DFT results

Crystal	Theory	Remark	Bond dissociation enthalpy at 298 K [kJ/mol]
the gas-phase reaction InMe3 → InMe2 + Me	r²SCAN-D4//PBE0-D3(BJ)	not checked against measurements	239.1
gas-phase reaction GeH3(SiH3) → GeH2(SiH3) + H	CCSD(T)//PBE0-D3(BJ)	-	344.4